## chlorine-passivated Si(100)-2×1 surface with a single Cl on every dimer atom, surface Si atom (bonded to Cl and 2 Si, and to C of the adsorbate; 1.8 Å below the adsorbate-free surface's top heavy atom) beside reacted butanal (inserted into a surface Si-Si bond), surface coverage 0.85 nm⁻²
r2SCAN ΔSCF on r2SCAN+rVV10 geometries results
remark: other products may be lower
Si 2p3/2 XPS binding energy referred to the vacuum level of the surface before adsorption and calibrated to a single measured peak: 105.76 eV
Si 2p3/2 relative binding energy (substrate line set to zero): 0.83 eV
Si 2p3/2 CLS in the initial-state approximation, relative to the substrate peak: 0.40 eV
final-state contribution to the Si 2p3/2 core-level shift relative to the substrate peak: 0.43 eV